{"compound": "Si(100)(2×1)-F, one F atop each dimer atom", "system": "etch step (*Si)2(*SiF)SiF + HF(g) → (*Si)(*SiF)SiF2 + *SiH (HF breaking the Si-Si back bond), surface unit cell of 1.18 nm²", "method": "transition-state theory on r2SCAN+rVV10", "remark": "this method missed its lab check on barriers", "log10 r (r in s⁻¹ per free site) from the gas phase at 1 Torr, 25 °C": -15.0, "log10 r (r in s⁻¹ per free site) from the gas phase at 1 Torr, 250 °C": -7.3, "log10 r (r in s⁻¹ per free site) from the gas phase at 1 Torr, 600 °C": -3.1, "log10 of the rate constant (s⁻¹) from the adsorbed state at 25 °C": -12.1, "log10 of the rate constant (s⁻¹) from the adsorbed state at 250 °C": -1.7, "log10 of the rate constant (s⁻¹) from the adsorbed state at 600 °C": 3.8}